DFT results

Calculations on a hexagonal SrCuAs (10-12)/tetragonal Pb2ZrTiO6 (100) [perovskite (110)] junction with r2SCAN+rVV10 with HSE06 band edges (remark: this method missed its lab check) yield a CBO (SrCuAs − Pb2ZrTiO6) of -0.17 eV.
With r2SCAN+rVV10 with HSE06 band edges, we obtain for the W (100)–PbI2 monolayer interface (remark: the sheet didn't stay whole; this method failed a lab check: a barrier's change between two contacts, against spectra) an Ec − EF at the interface of 1.146 eV.
With r2SCAN with HSE06 band edges, we obtain for Fe replacing Sr in B1 SrO (Δμ at the growth limit of lowest defect ΔHf) an energy of formation for net charge +3 with the electron chemical potential at the VBM of -2.11 eV, an energy of formation for net charge +2 with the electron chemical potential at the VBM of -1.96 eV and an energy of formation for net charge +1 with the electron chemical potential at the VBM of -0.74 eV.
Calculations on Ca3 Pt2 Sr2 in C2/m with r²SCAN yield an EFG Vzz (Pt) of 9.21 ×10²¹ V/m² and a Pt quadrupolar asymmetry parameter ηQ of 0.26.
Calculations on a Nb-on-Ga antisite defect in Ga1 Nb1 O6 Sr2 in I4/m with r2SCAN with HSE06 band edges (remark: further charges may be stable) yield a ZPL energy for hole capture by the +1 charge state of 3.99 eV, a relaxation energy for hole capture in charge state +1 of 0.73 eV, a mean phonon energy ħω for hole capture at q = +1 of 96 meV, a Huang–Rhys factor (lower bound) for hole capture in the +1 charge state of 7.7, a classical barrier for nonradiative hole capture in charge state +1 of 3.60 eV and an Eem (radiative h⁺ capture, initial charge +1) of 3.25 eV.
With r²SCAN, we obtain for Ga3 Pt1 Ta2 in P6_3/mmc an EFG Vzz (Pt) of 7.92 ×10²¹ V/m² and a Pt quadrupolar asymmetry parameter ηQ of 0.00.
With r2SCAN with HSE06's shift, we obtain for Sb31Te37Se32 glass (remark: a learned potential made the glass; this method missed its lab check) a refractive index at a wavelength of 1550 nm of 4.066.
Calculations on Nb3RuIr2 in Cmmm with r²SCAN yield an EFG Vzz (Ir) of 9.24 ×10²¹ V/m² and an Ir quadrupolar asymmetry parameter ηQ of 0.00.